Computed values

Within PET-OMAD-S (machine-learned potential), Al$_{2}$InSb$_{3}$ (P3m1, #156) is found to have a softest optical mode frequency at q = 0 (negative if unstable) of 35.81 cm-1.